D03 Fe3Si | DFT (r2SCAN) | nearest neighbours (Fe–Fe): 2.43 Å | nearest neighbours (Fe–Si): 2.43 Å
3R-AgNiO2 (R-3m) | r²SCAN+U | nearest neighbours (Ni–O): 1.97 Å | nearest neighbours (Ag–O): 2.06 Å
Np2SnF11 (Ibam) | r²SCAN+U | nearest neighbours (Sn–F): 2.09 Å | nearest neighbours (Np–F): 2.18 Å
RbAl(SO4)2 (C2/m) | DFT (r2SCAN) | nearest neighbours (S–O): 1.45 Å | nearest neighbours (Al–O): 1.86 Å | nearest neighbours (Rb–O): 2.95 Å
Zr2Cu3Ga4 (Cmce) | DFT (r2SCAN) | nearest neighbours (Cu–Ga): 2.42 Å | nearest neighbours (Zr–Cu): 2.90 Å
RbCe2O4 (Cmcm) | r²SCAN+U | nearest neighbours (Ce–O): 2.19 Å | nearest neighbours (Rb–O): 2.85 Å
Rb3Sc2TiTe6 (C2/m) | r²SCAN+rVV10 | nearest neighbours (Ti–Te): 2.89 Å | nearest neighbours (Sc–Te): 2.95 Å | nearest neighbours (Rb–Te): 3.57 Å
Sc2Zn3In (Fmmm) | DFT (r2SCAN) | nearest neighbours (Zn–Zn): 2.47 Å | nearest neighbours (Zn–In): 2.64 Å | nearest neighbours (Sc–Zn): 2.95 Å | nearest neighbours (Sc–In): 3.04 Å
Fr4Sr3F10 (I4/mmm) | DFT (r2SCAN) | nearest neighbours (Sr–F): 2.39 Å | nearest neighbours (Fr–F): 2.96 Å
Fe3Rh4Ir (Pmma) | DFT (r2SCAN) | nearest neighbours (Fe–Rh): 2.61 Å | nearest neighbours (Rh–Ir): 2.65 Å
Zr2TeSe2 (C2/c) | DFT (r2SCAN) | nearest neighbours (Zr–Se): 2.67 Å | nearest neighbours (Zr–Te): 2.93 Å
Rb2NaGeBr5 (Cmc2_1) | r²SCAN+rVV10 | nearest neighbours (Ge–Br): 2.60 Å | nearest neighbours (Na–Br): 2.91 Å | nearest neighbours (Rb–Br): 3.29 Å
La3Sn4Bi (I4/mcm) | DFT (r2SCAN) | nearest neighbours (Sn–Sn): 2.99 Å | nearest neighbours (La–Bi): 3.17 Å
Ag5Zn (P4/mmm) | DFT (r2SCAN) | nearest neighbours (Ag–Zn): 2.74 Å | nearest neighbours (Ag–Ag): 2.90 Å
Y2Pd3Cu2 (C2/m) | DFT (r2SCAN) | nearest neighbours (Cu–Cu): 2.42 Å | nearest neighbours (Pd–Cu): 2.58 Å | nearest neighbours (Y–Pd): 2.84 Å
Ac2Ni2In (Cmmm) | DFT (r2SCAN) | nearest neighbours (Ni–Ni): 2.44 Å | nearest neighbours (Ac–Ni): 3.10 Å | nearest neighbours (Ni–In): 3.13 Å